1. H_i near Al2O3/In-terminated InAs(001), 0.9 Å into the amorphous Al2O3 from interface 2, the lower cation-terminated (001) face of InAs against Al2O3, bonded to 1 O at charge +1, bonded to 1 Al at charge -1: HISS (remark: one site in one model; shallow levels aren't counted; includes a wider rearrangement of the stack) stable charge state for E_F from E_V to E_C in InAs 1 e